Simulation summary

Calculations on a Zn atom (bonded to 4 O; 3.30 Å from the defect) at an O vacancy holding two H (charge 0; as two H on metals; the missing O was bonded to 3 In and 1 Ga; nearest metals Ga at 1.9 Å, In at 2.3 Å, In at 2.4 Å, In at 2.8 Å and Zn at 3.3 Å) in amorphous InGaZnO4 of low density (5.53 g/cm³) with DFT (r2SCAN) (remark: such values missed their lab check; a learned potential made the glass; includes a lasting rearrangement of the glass) yield a QCC C_Q for Zn-67 of -20.9 MHz and an asymmetry ηQ of the quadrupole coupling tensor of 0.51.
Calculations on 2% biaxially tensile-strained free-standing ML 2H-WSe2 containing one P_Se defect with hybrid DFT (HSE06) (remark: such values missed their lab check) yield an E(0/−1) - E_VBM of 0.68 eV, an E_CBM - E(0/−1) of 1.11 eV and a (0/-1) transition level referenced to vacuum of -4.88 eV.
Calculations on the point defect Ru(i) in alpha-Al2O3 [R-3c] (charge 0, spin 1, about S6 symmetry, nucleus: Ru with 2 Al at 2.20 Å and 6 O at 2.22 Å, part of the defect and with the most spin) with DD-PBE0 on HSE06 geometries (remark: the ground state is unsure) yield a Voronoi spin population of the atom of 1.623 electrons.
With harmonic transition-state theory on rev-vdW-DF2, we obtain for the reaction SiCl4* → SiCl3* + Cl* on Si-terminated NiSi2(111) precovered with 5.2 Cl per nm² (1.15 nm² cell) (remark: this method missed its lab check on clean surfaces' barriers) a log10(k1/s⁻¹), forward step, T = 200 °C of -1.0, a log10(k1/s⁻¹), forward step, T = 300 °C of 1.4, a log10(k1/s⁻¹), forward step, T = 400 °C of 3.1, a log10(k_rev/s⁻¹) at 300 °C, per site at unit coverages of -0.2 and a log10(reaction probability per collision from the gas) at 300 °C, site blocking by the layer ignored of -9.9.
With rev-vdW-DF2, we obtain for the decomposition of SiF2* into SiF* and F* over the Mo/Si-terminated (110) facet of MoSi2 in its tetragonal phase a Si-F bond length in the transition state (breaking bond) of 2.37 Å, a TS imaginary mode frequency with a frozen slab (absolute value) of 199 cm⁻¹, a net Bader charge of the adsorbate at the transition state of -0.82 e and a zero-point vibrational energy correction to the forward reaction barrier of -0.02 eV.
Calculations on a near-interfacial V_O center in the Al2O3 (amorphous)/β-Ga2O3(-201) stack (5.0 Å into the amorphous Al2O3 from interface 1, total charge +2, reaction: H in the O vacancy + H on a nearby anion → the vacancy + H2) with r2SCAN + harmonic transition-state theory (remark: one path at one site in one model; only H's modes are counted; no tunnelling; not checked against measurements) yield a forward kinetic isotope effect, kH/kD, at 125 °C of 2.6, a forward kinetic isotope effect, kH/kD, at 400 °C of 2.0, a reverse H/D kinetic isotope effect at 125 °C of 1.5 and a reverse H/D kinetic isotope effect at 400 °C of 1.7.
With DFT (r2SCAN), we obtain for an In atom (bonded to 4 O; to 5 O without the defect; 2.40 Å from the defect) at an O vacancy holding one H (charge +1; as H on metal; the missing O was bonded to 2 In and 2 Zn; nearest metals Zn at 1.9 Å, In at 2.2 Å, In at 2.4 Å, Zn at 2.7 Å and Zn at 3.6 Å) in a-In-Zn-O (cation ratio In:Zn = 1:5) (remark: such values missed their lab check, which had only other elements; a learned potential made the glass) a ¹¹⁵In quadrupolar coupling constant C_Q of -252 MHz and an asymmetry ηQ of the quadrupole coupling tensor of 0.43.
Calculations on gaseous CoHF2 (name: difluorohydridocobalt) with binary-encounter-Bethe (BEB) theory on G0W0 levels//ωB97X-D3(BJ) (remark: not checked against measurements) yield a maximum of the total ionization cross section σ_ion(E) for electron collisions of 6.28 Å² and an electron energy at which the ionization cross section peaks of 121 eV.
With G0W0@ωB97X-D3(BJ)//ωB97X-D3(BJ), we obtain for gaseous Co(OH)2 (name: dihydroxocobalt) (remark: not checked against measurements) a negative of the energy of occupied level 13 relative to vacuum, counted from the highest, degenerate levels grouped of 16.2 eV, a negative of the energy of occupied level 14 relative to vacuum, counted from the highest, degenerate levels grouped of 17.3 eV, a negative of the energy of occupied level 15 relative to vacuum, counted from the highest, degenerate levels grouped of 17.7 eV and a negative of the energy of occupied level 16 relative to vacuum, counted from the highest, degenerate levels grouped of 30.1 eV.
Calculations on an O atom (bonded to 2 In and 1 Ga at 1.82 to 2.16 Å) in a-In–Ga–Zn–O with cation ratio In:Ga:Zn = 5:1:6 (defect-free, melt-quenched sample 7) with DFT (r2SCAN) (remark: such values missed their lab check; a learned potential made the glass) yield a C_Q (e²qQ/h) of ¹⁷O of 5.66 MHz and an asymmetry ηQ of the quadrupole coupling tensor of 0.43.
Calculations on γ-InSe (R3m) with N on 2% of the Se sites (3.4×10²⁰ cm⁻³) (bulk layered crystal, periodic array of neutral dopants, site beside 3 In (in its layer's lower half, along z), at the undoped r2SCAN+rVV10 lattice, site symmetry 3m, no spin-orbit coupling) with TASK on r2SCAN+rVV10 geometries (remark: not checked against measurements; another form is close in energy, and other methods may prefer it; its carriers are neither clearly free nor bound; the valence band edge is ill-defined) yield a calculated average energy of the spin-minority N p gap state, referenced to the valence-band maximum of 0.13 eV, a calculated bottom of the minority-spin N p level in the gap above the valence band edge of 0.09 eV, a calculated E_top(N p, minority spin, in gap) − E_VBM of 0.18 eV, an occupation of the N p level in the gap, minority spin of 2.0 % and an on-site N contribution to the minority-channel N p state in the forbidden gap of 36 %.
With PBE0-D3(BJ) on r2SCAN+rVV10 geometries, we obtain for the reaction Si-CH3 + CH3OH → Si-OCH3 + CH4 of one molecule with one Si-CH3 bond in organosilicate glass (SiCOH) with one methyl group to each Si (modelled as Si22C22O33H66) (at one 1.84 Å bond picked as typical, with the attacked Si bonded to 3 O and 1 C, and the leaving C to 3 H and 1 Si at angles of 110°, 111° and 112° to the bond) (remark: not checked against measurements; the glass is a bond-switching model) a ΔE(free molecule + empty glass → pre-reaction complex) of -0.03 eV.
Calculations on the reaction Co(tmeda)Cl2* → CoCl2* + tmeda* on Co/Si-terminated CoSi(100) precovered with 20.5 Co per nm² (1.56 nm² cell, tmeda: tetramethylethylenediamine) with rev-vdW-DF2 (remark: this method missed its lab check on clean surfaces' barriers; only an estimate, as no saddle converged) yield an ETS relative to the gas-phase reactant of -3.05 eV.
Calculations on the reaction Ru(C6H6)(chd)* → Ru(C6H6)* + chd* on Al-terminated RuAl(100) precovered with 6.2 CH3 per nm² (1.61 nm² cell, chd: 1,3-cyclohexadiene) with RPBE//rev-vdW-DF2 (remark: the path may rise further; only an estimate, as no saddle converged; further bonds break past the saddle) yield an ETS relative to the gas-phase reactant of 6.35 eV.
Calculations on an O atom (bonded to 2 In and 1 Ga; to 2 In, 1 Ga and 1 Zn without the defect; 2.85 Å from the defect) at an O vacancy (charge 0; the missing O was bonded to 2 In, 1 Ga and 1 Zn; nearest metals Zn at 1.4 Å, In at 1.8 Å, In at 2.3 Å, Ga at 2.7 Å and Ga at 3.8 Å) in amorphous In-Ga-Zn oxide (In:Ga:Zn = 2:3:1) with DFT (r2SCAN) (remark: not checked against measurements; a learned potential made the glass; with the core hole its sign may differ) yield an initial-state chemical shift of the O 1s binding energy from its mean in the defect-free film of 0.02 eV and an initial-state ΔBE(O 1s) vs. the same atom without the defect of -0.39 eV.
Calculations on the reaction AsCl3(g) → AsCl2* + Cl* (dissociative adsorption; AsCl2 goes to the Si rest atom and Cl to the Si adatom) at an adatom and the nearest rest atom (bare Si and bare Si) on clean Si(111)-2×2 with adatoms (1.54 nm² cell) with r2SCAN+rVV10 (remark: this method missed its lab check on barriers; no saddle was found; the barrier from the intact adsorbed state is unknown) yield a forward barrier from the beginning of the reaction path of 0.00 eV.
Calculations on ScCp2Cl adsorbed on Al/Sc-terminated Al3Sc(111) precovered with 10.3 Sc per nm² (periodic surface cell of 2.03 square nanometres) with rev-vdW-DF2 (remark: the program warned about an electronic state; an adsorbed state may be short-lived; it may split as it lands) yield a r(C–H) within the adsorbate of 1.17 Å and a r(Sc–Cl) within the adsorbate of 2.76 Å.
Calculations on the aqueous cleavage of the Si-N bond of Si(OH)2F-NHSiH3 (a cluster model of silicon nitride) by water (helped by H3PO4) (3 further explicit waters, etchant at 1 mol/L, associative path) with r2SCAN-D4/SMD//B3LYP-D4 (remark: this method missed its lab check) yield a G_rel of the reactant complex (RC) at 25 °C, with the infinitely separated reactants set to zero of 6.2 kJ mol⁻¹.
With HSE06 ΔSCF on r2SCAN+rVV10 geometries, we obtain for a surface Hf atom (bonded to 3 O and 4 F, and to O of the adsorbate; 2.7 Å below the adsorbate-free surface's top heavy atom) beside intact adsorbed N2O on amorphous HfO2 with 6.7 F atoms/nm² (coverage = 0.84/nm2) (remark: its lab check passed, but had no case like this; one small patch, and a learned potential made the glass; the surface is metastable, as it has a lower form; less sure for a transition metal in a compound) a Hf 4f7/2 core-level shift with respect to the substrate line of 0.97 eV.
Calculations on wurtzite Zn0.67Mg0.33O with Al on 4.17% of the cation sites and compensating vacancies on 2.08% of the cation sites (stress-free, one quasi-random Zn29Mg16Al2O48 cell, uniform polarization reversal through the layered hexagonal structure) with DFT (r2SCAN) (remark: not checked against measurements) yield an energy barrier for polarization reversal of 48.0 meV per formula unit and an E_reversed − E_initial (dopants fixed in place) of -1.9 meV per formula unit.
With ωB97M-V/SMD//B3LYP-D4, we obtain for the transition state in the aqueous cleavage of the Ge-H bond of Ge(SiH3)3-H (a cluster model of SiGe) by water (helped by H3PO4) (3 further explicit waters, etchant at 1 mol/L, direct path with no adduct; at this point: Ge-O forms, Ge-H breaks and H transfer) a WBI of the Ge–H bond to the leaving group of 0.32, an intrinsic atomic orbital partial charge on the central germanium atom of 0.13 e, an IAO charge on the leaving H of -0.14 e and a WBI(Ge–O, forming) of 0.25.
Calculations on the reaction 4 Al(CH3CH(CH2)CH3)3(g) + 9/2 [Cu(Me-amd)]2(g) → Cu9Al4(s) + 9 HMe-amd(g) + 12 CH3C(CH2)CH3(g) + 3/2 H2(g) (HMe-amd: N,N'-dimethylacetamidine, Me-amd: N,N'-dimethylacetamidinate) with ωB97M(2) with measured sublimation enthalpies and rev-vdW-DF2's formation energy of the solid (remark: the same calculation in ωB97M-V missed its lab check) yield a heat of reaction at 298 K (ΔH) of 2.97 eV.
Calculations on the band of the C-H stretch of CH3 bonded to Ru and Si (the higher in wavenumber of 2 such; 2 modes per cell) at the reacting site after the step SiHMe3 → SiMe3* + H* on bare ruthenium (0001) substrate (slab model with a cell area of 1.0 nm²) with r2SCAN+rVV10 (remark: not checked against measurements; the product may have lower forms) yield an out-of-plane IR intensity per cell of 6.2 km/mol.
With DFT (r2SCAN), we obtain for the point defect Fe(Y) in cubic Y2O3 (on Y bonded to 6 O at 2.28 Å on average, magnetization 3 μB per cell at charge +2 and 4 μB per cell at charge +1) (remark: a lower electronic state was found; the carrier changes its orbital on the way; the host also self-traps holes; from an extrapolated curve; such barriers missed their lab check, and real ones can be far lower) a non-radiative hole-capture barrier by Marcus theory, starting from charge state +1 of 0.09 eV.
Calculations on the etch step (*N)2(*NH)Si(SH) + HCl(g) → (*N)2(*NH)SiCl + H2S(g) (HCl replacing SH) on β-Si3N4(0001) with 6.0 NH2 and 6.0 NH per nm² (1.50 nm² cell) with transition-state theory on HSE06-D3(BJ)//r2SCAN+rVV10 with a CCSD(T) cluster correction (remark: r2SCAN+rVV10 missed its lab check on barriers; a higher saddle may lie on the way; a lower path may exist; the saddle may be that of another motion) yield a log₁₀[r(1 Torr, 250 °C)/s⁻¹] for reaction from the gas phase (r per free site) of -12.2 and a log₁₀[r(1 Torr, 600 °C)/s⁻¹] for reaction from the gas phase (r per free site) of -5.8.
With DFT (r2SCAN), we obtain for Mg on In's site next to Zn on In's site in bixbyite In2O3 [Ia-3] (charge 0, on the In site with 6 O at 2.13 to 2.23 Å) (remark: such values missed their lab check) an O 1s XPS binding energy shift from the pristine host (initial-state approximation, one atom 1.1 Å away from the defect center) of -0.60 eV, an O 1s XPS binding energy shift from the pristine host (initial-state approximation, one atom 2.0 Å away from the defect center) of 1.83 eV, an O 1s XPS binding energy shift from the pristine host (initial-state approximation, one atom 2.6 Å away from the defect center) of -0.50 eV, an O 1s binding energy shift from the defect-free crystal in the initial-state approximation, for one atom 2.8 Å from the defect centre (lower value of 2 site types at this distance) of -0.43 eV, an O 1s BE(defective) − BE(pristine), initial state only, single atom, higher-valued of 2 kinds of site at 2.8 Å from the defect centre of -0.01 eV and an O 1s XPS binding energy shift from the pristine host (initial-state approximation, one atom 3.0 Å away from the defect center) of -0.46 eV.
Calculations on the point defect Cl(i) in zinc-blende GaAs [F-43m] (charge state +1) with DFT-PBEsol (remark: from a small supercell, whose images affect the defect strongly) yield a dNN(Cl–As) of 2.27 Å, a dNN(Cl–Ga) of 2.31 Å, a 2nd shortest Cl-As interatomic distance around Cl of 2.88 Å and an interatomic distance r(Cl–Ga) to the 2nd through 3rd closest Ga atoms of 3.09 Å.
With RPBE//rev-vdW-DF2, we obtain for acacH* → acac* + H* on Co/Si-terminated CoSi2(110) (Hacac: acetylacetone (enol), acac: acetylacetonate) an ETS relative to the gas-phase reactant of 0.70 eV.
With one-shot HSE06 on r2SCAN+rVV10 orbitals and geometries, we obtain for an unsupported (100) thin film of β-phase (C2/m) Ga2O3 with a thickness of 6 cation layers (indexed on a 12.2 × 3.0 × 5.8 Å cell, 2×1 cell, bare, doped with 2 N for O and 1 O vacancy per 35 Å² cell, dopants in the middle layers) (remark: not checked against measurements; the k-mesh can miss a band edge) an ionisation potential referenced to the higher of the two faces' vacuum levels of 7.45 eV, an ionisation potential referenced to the lower of the two faces' vacuum levels of 6.19 eV, an EA (higher-vacuum-level surface) of 5.29 eV, an electron affinity Eea of the termination with the lower vacuum energy of 4.03 eV and a calculated electronic band gap (counting any surface states) of 2.16 eV.
With DFT (r2SCAN), we obtain for an O atom (bonded to 1 Ga and 2 Zn at 1.83 to 1.93 Å) in a-In–Ga–Zn–O with cation ratio In:Ga:Zn = 1:3:6 (defect-free, melt-quenched sample 8) (remark: such values missed their lab check; a learned potential made the glass) a C_Q (e²qQ/h) of ¹⁷O of 4.21 MHz and an asymmetry ηQ of the quadrupole coupling tensor of 0.66.
Calculations on gaseous PdCl2(tmeda)⁺ (doublet, cation of: dichloro(tetramethylethylenediamine)palladium) with ωB97X-D3(BJ) yield a Pd Hirshfeld charge of 0.63 e, a Hirshfeld atomic charge of each Cl of -0.12 e, a Hirshfeld charge on the tetramethylethylenediamine ligand of 0.60 e, a Hirshfeld spin population on the Pd atom of 0.00, a Hirshfeld spin on each Cl of 0.49 and a Hirshfeld spin population on the tetramethylethylenediamine ligand of 0.03.
Calculations on an antiparallel bilayer of MgCl2 on ZrS2 in AbC BaC stacking (sites lettered from the bottom, anions in capitals, strained to a common lattice) with r2SCAN+rVV10 (remark: not checked against measurements) yield a Γ-point valence band edge referenced to the upper vacuum level of -6.694 eV, a layer-projected weight of the valence band maximum (VBM) on layer 1 from the bottom of 100 %, a layer-projected weight of the valence band maximum (VBM) on layer 2 from the bottom of 0.00 %, a conduction band minimum at M relative to the top vacuum level of -5.244 eV, a CBM weight on layer 1 from the bottom of 100 % and a CBM weight on layer 2 from the bottom of 0.00 %.